DFT results

Q: What does DFT (LDA) give for sphalerite-type GaN with Yb occupying 4.17% of the cation sublattice (relaxed lattice parameters and positions (zero stress), one Ga$_{46}$Yb$_2$N$_{48}$ SQS, no configurational averaging) (remark: not checked against measurements)?
A: The ΔE vs. wurtzite (B4) is 16.1 meV per formula unit.

Task: estimate the r2SCAN+rVV10 result for rock salt AlN with Zn on 25% of the cation sites and Zr on 25% of the cation sites (stress-free, one quasi-random Al24Zn12Zr12N48 cell) (remark: this method missed its lab check).
Answer: ΔE vs. wurtzite (B4) 212.8 meV per formula unit